Calculated properties

With HISS, we obtain for a V_O centre in the near-interface region of the SiO₂/4H-SiC(112̄0) system (a-SiO₂ side, 2.2 Å from interface 2, site with 2 Si nearest neighbors) (remark: one site in one model; one charge is only metastable; not converged with the cell's size; the same calculation in HSE06 missed its lab check) a transition level above valence band of 4H-SiC (+2/0) of -0.10 eV.